Simulation summary

NbVFe$_{2}$ (P4/mmm), neutral Nb monovacancy, 32 atoms per supercell / SCAN+rVV10 (remark: doubtful) / density of states within about 0.4 eV of the Fermi level 0.865 states/eV per atom / spin polarisation near the Fermi level 4.97 % / net spin moment of the cell 17.91 μB / largest spin moment on one atom 2.385 μB
Zr$_{3}$SSe$_{4}$Te (P3m1), I atom occupying a S lattice site, sublattice concentration 1/4 / HSE06+D3(BJ) / density of states within about 0.4 eV of the Fermi level 0.193 states/eV per atom
ordered Ta$_{0.5}$Nb$_{0.5}$MoC (P3m1), W atom occupying a Ta lattice site, sublattice concentration 1/4 / DFT (LDA) / density of states within about 0.4 eV of the Fermi level 0.400 states/eV per atom
Nb$_{5}$V$_{3}$C$_{3}$N$_{5}$ (P3m1) / DFT (PBEsol) / density of states within about 0.4 eV of the Fermi level 0.511 states/eV per atom / shear modulus (Hill average) 197.3 GPa / Young's modulus (Hill average) 490.3 GPa / elastic constant C11 566.0 GPa / elastic constant C12 195.1 GPa / elastic constant C13 132.5 GPa
Fe3Co3Ga2 (Pmmm) / r²SCAN-L / density of states within about 0.4 eV of the Fermi level 0.629 states/eV per atom / spin polarisation near the Fermi level -32.26 % / largest spin moment on one atom 2.764 μB
RbNaHgF$_{6}$ (P312), neutral native Rb interstitial, 27 atoms per supercell / DFT (LDA) (remark: doubtful: the average over energy may be far from the value at the Fermi level itself, and can even change the other way) / density of states within about 0.4 eV of the Fermi level 0.616 states/eV per atom
La$_{4}$GeAs$_{2}$ (I$\bar{4}$2d), Bi atom occupying a Ge lattice site, sublattice concentration 1/4 / DFT (PBEsol) / density of states within about 0.4 eV of the Fermi level 0.798 states/eV per atom
V2NiSi2 (C2/m), Fe substituting for Ni, 1 in 6 / DFT (LDA) / density of states within about 0.4 eV of the Fermi level 0.728 states/eV per atom
Mg$_{2}$Pt$_{5}$Cu (I4/mmm) / DFT (PBEsol) / density of states within about 0.4 eV of the Fermi level 0.603 states/eV per atom
NiCu$_{4}$Al$_{2}$ (R3m) / r²SCAN+rVV10 / density of states within about 0.4 eV of the Fermi level 0.397 states/eV per atom
AgCu4In (F-43m), neutral Ag-on-Cu antisite, 24-atom cell / DFT (PBEsol) / density of states within about 0.4 eV of the Fermi level 0.344 states/eV per atom
HfNi$_{2}$Si$_{2}$ (I4/mmm) / DFT (PBEsol) / density of states within about 0.4 eV of the Fermi level 0.558 states/eV per atom
SrTiVO$_{5}$ (C2/c) / hybrid DFT (HSE06) / density of states within about 0.4 eV of the Fermi level 0.000 states/eV per atom / largest spin moment on one atom 0.771 μB
Chevrel phase CaMo$_{6}$S$_{8}$, Te atom occupying a S lattice site (next to 1 Ca and 3 Mo), sublattice concentration 1/16 / DFT (LDA) (remark: doubtful: the average over energy may be far from the value at the Fermi level itself, and can even change the other way) / density of states within about 0.4 eV of the Fermi level 0.487 states/eV per atom
CaYPd6 (P-6m2), neutral Pd vacancy (site 2 of 2), 24-atom cell / r²SCAN+SOC / density of states within about 0.4 eV of the Fermi level 0.550 states/eV per atom
Hf$_{3}$NbTi$_{2}$C$_{6}$ (C2/m), neutral antisite Nb on the Hf sublattice (site 1 of 2), 24 atoms per supercell / DFT (r2SCAN) / density of states within about 0.4 eV of the Fermi level 0.220 states/eV per atom
NbSnPb (Cc) / hybrid DFT (HSE06) / density of states within about 0.4 eV of the Fermi level 0.424 states/eV per atom / energy of mixing from NbSn2 and NbPb2 in the Fddd structure 8.423 meV/atom
NiAs-type AlP (P63/mmc), Ge substituting for Al, 1 in 36 / DFT (PBEsol) (remark: doubtful) / density of states within about 0.4 eV of the Fermi level 0.192 states/eV per atom
HfTi$_{4}$NbN$_{6}$ (P4mm), Pb atom occupying a Hf lattice site, sublattice concentration 1/4 / DFT (r2SCAN) / density of states within about 0.4 eV of the Fermi level 0.352 states/eV per atom
Pt3TaTeSe7, neutral Te-on-Pt antisite (next to 4 Se and 2 Te) in a sheet, 36-atom cell / DFT (r2SCAN) / density of states within about 0.4 eV of the Fermi level 0.307 states/eV per atom
BaMg$_{6}$Al$_{2}$ (P4/mmm) / DFT (r2SCAN) / density of states within about 0.4 eV of the Fermi level 0.389 states/eV per atom
C15 NbCo$_{2}$ (Fd$\bar{3}$m), Lu atom occupying a Nb lattice site, sublattice concentration 1/8 / HSE12s (remark: doubtful: the cell isn't fully relaxed) / density of states within about 0.4 eV of the Fermi level 0.615 states/eV per atom / spin polarisation near the Fermi level -14.26 % / net spin moment of the cell 36.09 μB / largest spin moment on one atom 2.357 μB
PtCoO$_{2}$ delafossite, Au atom occupying a Pt lattice site, sublattice concentration 1/7 / DFT (PBEsol) (remark: doubtful: the average over energy may be far from the value at the Fermi level itself, and can even change the other way) / density of states within about 0.4 eV of the Fermi level 0.281 states/eV per atom
CaNi2Zn3 (P6/mmm), Cu substituting for Ni, 1 in 12 / r²SCAN+rVV10 / density of states within about 0.4 eV of the Fermi level 0.448 states/eV per atom
IrCo (I4$_{1}$/amd), neutral antisite Ir on the Co sublattice, 36 atoms per supercell / DFT (r2SCAN) / density of states within about 0.4 eV of the Fermi level 1.076 states/eV per atom / spin polarisation near the Fermi level -22.35 % / net spin moment of the cell 32.23 μB / largest spin moment on one atom 1.898 μB
W$_{2}$ReMoS$_{6}$Se$_{2}$, two-dimensional structure / BLYP / density of states within about 0.4 eV of the Fermi level 0.318 states/eV per atom
CuGePS (R3m), Sn atom occupying a Ge lattice site, sublattice concentration 1/13 / hybrid DFT (HSE06) / density of states within about 0.4 eV of the Fermi level 0.013 states/eV per atom
Sc4CuC2Sb (P-6m2) / vdW-DF3-opt1 / density of states within about 0.4 eV of the Fermi level 0.495 states/eV per atom
YPtGa$_{2}$Al$_{4}$ (P4/mmm) / MGGAC / density of states within about 0.4 eV of the Fermi level 0.209 states/eV per atom
CrPd6Zn (Pmmm), Ni substituting for Pd (next to 2 Cr, 8 Pd and 2 Zn), 1 in 24 / DFT (PBEsol) / density of states within about 0.4 eV of the Fermi level 1.014 states/eV per atom / spin polarisation near the Fermi level -0.96 % / largest spin moment on one atom 2.736 μB
Ta$_{2}$NbWSi$_{8}$ (P2/m), neutral antisite Nb on the Ta sublattice (site 2 of 2), 24 atoms per supercell / hybrid DFT (HSE06) / density of states within about 0.4 eV of the Fermi level 0.215 states/eV per atom
Ti2Mo2Se7Te (Pm) / DFT (LDA) / density of states within about 0.4 eV of the Fermi level 0.613 states/eV per atom